organosilicate glass (SiCOH) with CH3/Si = 1/3 (Si30C10O55H30 model), one Ne atom, bottleneck site of one supercell, within a ring formed by 13 Si and 13 O atoms, centred 1.55 Å from the closest atom of the undistorted network, shortest contact Ne···H = 2.25 Å
functional: transition-state theory on r2SCAN+rVV10
remark: not checked against measurements; the glass is a bond-switching model; uncertain by an order of magnitude or more; a real film may be far more permeable
log10 of the permeability in mol/(m s Pa) (that cell's, dilute gas, 25 °C): -16.5
log10 of the permeability in mol/(m s Pa) (that cell's, dilute gas, 200 °C): -15.4
log10 of the permeability in mol/(m s Pa) (that cell's, dilute gas, 400 °C): -14.8